Simulation summary

Task: estimate the LDA (VWN) result for tetragonal Pd3V2 [I4/mmm].
Answer: average DOS within approximately ±0.2 eV of the Fermi level 1.021 states/eV per atom